ordered SnS0.75Se0.25 [Pmmm] by r²SCAN -> V/N 25.1 Å³ per atom
Ag2SnSeSTe [Cc] by r²SCAN -> V/N 28.5 Å³ per atom
HfSi2C3 [P3m1] by MS1 -> V/N 12.1 Å³ per atom
TiAlO3 [R-3] by PET-OMat-S (machine-learned potential) -> V/N 9.8 Å³ per atom
Cd2HgSe3 [Cc], +1.5% biaxial strain parallel to (001) by HSEsol -> V/N 28.5 Å³ per atom
InAl6N7 [R3m], -0.5% uniaxial strain parallel to [0001] by r2SCAN+D3(BJ) -> V/N 11.0 Å³ per atom
HfPd2P2 [P-3m1] by LDA -> V/N 15.7 Å³ per atom
ordered Hf0.5Zr0.5S1.5Te0.5 [Cm], +1.5% biaxial strain parallel to (100) by r2SCAN+D3(BJ) -> V/N 25.8 Å³ per atom
GaAl3As3Bi [R3m] by r2SCAN-L -> V/N 25.0 Å³ per atom
ScRhPd2 [P4/mmm] by r²SCAN -> V/N 15.4 Å³ per atom
Pt5Ag [P4/mmm] by HSE06 -> V/N 15.5 Å³ per atom
ordered Cd0.2Zn0.8S0.2Te0.8 [Imm2] by MACE-MPA-0 (machine-learned potential) -> V/N 29.0 Å³ per atom
ordered AlP0.4As0.4Sb0.2 [R3m] by r²SCAN -> V/N 23.1 Å³ per atom
Ti3GeO8 [P-4m2] by PBEsol -> V/N 23.4 Å³ per atom
MgY3N [Pm-3m], -3% biaxial strain parallel to (001) by PET-OMAD-S (machine-learned potential) -> V/N 21.4 Å³ per atom
Sr2TiAlO6 [Fm-3m] by r²SCAN -> V/N 11.4 Å³ per atom